Simulation summary

r2SCAN on HSE06 geometries gives the Ca_Al–Mg_Al pair in aluminum nitride (charge -1, spin 1/2, about Cs symmetry, nucleus: N with 2 Al at 1.86 Å, 1 Mg at 2.08 Å and 1 Ca at 2.19 Å, with the most spin) (remark: in a test radical the isotropic part was over 25% off the all-electron value) an isotropic hyperfine parameter A_iso of ¹⁴N of 41.5 MHz and an axial part b of the ¹⁴N hyperfine interaction (A∥ = a_iso + 2b) of 34.8 MHz.
HSE06 gives Al on Ga's site next to Li on Ga's site in wurtzite GaN [P63mc] (charge 0, spin 1, about C1 symmetry, nucleus: N with 3 Ga at 1.95 Å and 1 Li at 2.32 Å, with the most spin, mean of 2 alike) an isotropic hyperfine parameter A_iso of ¹⁴N of 13.4 MHz, an axial part b of the ¹⁴N hyperfine interaction (A∥ = a_iso + 2b) of 17.7 MHz, a C_Q(¹⁴N) of 4.31 MHz, a quadrupolar asymmetry parameter η_Q of 0.03, a spin density integrated over the atom's Voronoi cell of 0.764 electrons and a site-projected net spin of s character (PAW sphere) of 0.019 electrons.
DD-PBE0 on HSE06 geometries predicts that Be on B's site next to a vacancy of N in BN [F-43m] (charge +1, spin 1/2, about C3v symmetry, nucleus: N with 4 B at 1.49 to 1.61 Å, 1.49 Å from the atom with the most spin, mean of 3 alike) has an isotropic hyperfine parameter A_iso of ¹⁴N of 0.00 MHz, an axial part b of the ¹⁴N hyperfine interaction (A∥ = a_iso + 2b) of 1.17 MHz, a C_Q(¹⁴N) of -0.48 MHz and a spin density integrated over the atom's Voronoi cell of 0.017 electrons.
PBEsol on HSE06 geometries gives the Ag_Si defect in beta-silicon nitride [P6₃/m] (charge +1, spin 2, about Cs symmetry, nucleus: N with 2 Si at 1.76 Å and 1 Ag at 2.03 Å, with the most spin) (remark: the ground state is unsure) an isotropic hyperfine parameter A_iso of ¹⁴N of 10.9 MHz, an axial part b of the ¹⁴N hyperfine interaction (A∥ = a_iso + 2b) of 4.08 MHz, a C_Q(¹⁴N) of 0.78 MHz and a spin density integrated over the atom's Voronoi cell of 0.749 electrons.